Calculated properties

scalar-relativistic LDA gives an isolated pair of neutral Ca and Rh atoms (lowest electronic state found, head-on collision, by centre-of-mass energy) (remark: not checked against measurements) a distance of closest approach (at 1000 eV) of 0.580 Å and a distance of closest approach (at 3000 eV) of 0.3972 Å.

scalar-relativistic MP2 gives the isolated neutral Ca–Sr diatomic system (lowest electronic state found, head-on collision, vs. center-of-mass energy) (remark: not checked against measurements) a distance of closest approach (at 1 eV) of 3.128 Å, a distance of closest approach (at 3 eV) of 2.571 Å, a distance of closest approach (at 10 eV) of 1.849 Å, a distance of closest approach (at 30 eV) of 1.456 Å, a distance of closest approach (at 100 eV) of 1.097 Å and a distance of closest approach (at 300 eV) of 0.819 Å.

scalar-relativistic CCSD(T) predicts that the isolated neutral Li–Cl diatomic system (lowest electronic state found, head-on collision, vs. center-of-mass energy) (remark: not checked against measurements; less sure, as one determinant describes the pair poorly) has a distance of closest approach (at 3000 eV) of 0.120 Å.

scalar-relativistic ωB97M-V gives the isolated neutral Ca–Ge diatomic system (lowest electronic state found, head-on collision, vs. center-of-mass energy) (remark: not checked against measurements) a distance of closest approach (at 1 eV) of 2.139 Å, a distance of closest approach (at 3 eV) of 1.925 Å, a distance of closest approach (at 10 eV) of 1.590 Å, a distance of closest approach (at 30 eV) of 1.307 Å, a distance of closest approach (at 100 eV) of 1.016 Å and a distance of closest approach (at 300 eV) of 0.752 Å.

scalar-relativistic r²SCAN predicts that an isolated pair of neutral Mn and Ag atoms (lowest electronic state found, head-on collision, by centre-of-mass energy) (remark: not checked against measurements) has a distance of closest approach (at 1000 eV) of 0.604 Å and a distance of closest approach (at 3000 eV) of 0.4256 Å.

scalar-relativistic PBE0 gives the isolated neutral Sc–Sr diatomic system (lowest electronic state found, head-on collision, vs. center-of-mass energy) (remark: not checked against measurements) a distance of closest approach (at 1000 eV) of 0.560 Å and a distance of closest approach (at 3000 eV) of 0.3856 Å.

scalar-relativistic Hartree-Fock gives the isolated neutral Ir–Au diatomic system (lowest electronic state found, head-on collision, vs. center-of-mass energy) (remark: not checked against measurements; lacks spin-orbit coupling, which matters here) a distance of closest approach (at 1 eV) of 2.202 Å, a distance of closest approach (at 3 eV) of 2.046 Å, a distance of closest approach (at 10 eV) of 1.806 Å, a distance of closest approach (at 30 eV) of 1.555 Å and a distance of closest approach (at 100 eV) of 1.268 Å.

scalar-relativistic Hartree-Fock gives an isolated pair of neutral Cu and Tc atoms (lowest electronic state found, head-on collision, by centre-of-mass energy) (remark: not checked against measurements) a distance of closest approach (at 1 eV) of 2.166 Å, a distance of closest approach (at 3 eV) of 1.930 Å, a distance of closest approach (at 10 eV) of 1.619 Å, a distance of closest approach (at 30 eV) of 1.338 Å, a distance of closest approach (at 100 eV) of 1.045 Å and a distance of closest approach (at 300 eV) of 0.815 Å.